Task: estimate the r²SCAN+rVV10//rev-vdW-DF2 result for HCHO adsorbed on Ni-terminated δ-Ni2Si(100) (axes b < a < c) (remark: the same calculation in rev-vdW-DF2 missed its lab check on binding energies).
Answer: adsorption Gibbs free energy ΔG_ads(T, p) at T = 200 °C and p = 10 Pa, harmonic approximation -0.04 eV, adsorption Gibbs free energy ΔG_ads(T, p) at T = 300 °C and p = 10 Pa, harmonic approximation 0.21 eV and adsorption Gibbs free energy ΔG_ads(T, p) at T = 400 °C and p = 10 Pa, harmonic approximation 0.46 eV